* NiSi₂ in Fm3̄m, Fᵢ defect: PBEsol + defect scattering theory (remark: not checked against measurements; the real crystal may never be dilute in its defects; may not be converged with the cell's size) Δρ_0/c in the dilute limit 1.00 μΩ cm per at.%
* Al3Hf in #139, Cl on the Al site, Al sublattice 4d, Strukturbericht D0_22: RPBE + defect scattering theory (remark: not checked against measurements) average residual resistivity per at.% over crystal directions, dilute limit 17.5 μΩ cm per at.%